DFT results

At the r²SCAN+rVV10 level, the etch step (*Ge)(*GeH)(*Si)SiF + HF(g) + H2O(g) → (*GeH)(*Si)SiF2 + *GeH + H2O(g) (HF breaking the Si-Ge back bond, with H2O as the proton's relay) on Si₀.₅Ge₀.₅(100)-(2×1):H (one H per dimer atom) (Si site with initial bond lengths Si–F 1.61 Å, Si–Si 2.36 Å, Si–Ge 2.39 and 2.46 Å, cleavage of the 2.39 Å bond, 1.22 nm² surface cell) (remark: this method missed its lab check on barriers; a higher saddle may lie on the way; one random arrangement of the alloy; the saddle covers only a later part of the step) shows an activation barrier (from the adsorbed state) of 1.04 eV and a transition-state energy (relative to the separated reactants) of 0.12 eV.
At the transition-state theory with Eckart tunneling on ωB97M-V//ωB97X-D3(BJ) level, the gas-phase conversion of Si(CH₃)₄ to CH₃Si(CH₃)₂SiH₃ via silylation by Si₂H₆ with release of SiH₃CH₃ (remark: not checked against measurements) shows a log10 of the reaction probability per collision (100 °C, high-pressure limit) of -54.0, a log10 of the reaction probability per collision (200 °C, high-pressure limit) of -43.8, a log10 of the reaction probability per collision (300 °C, high-pressure limit) of -37.1 and a log10 of the reaction probability per collision (400 °C, high-pressure limit) of -32.3.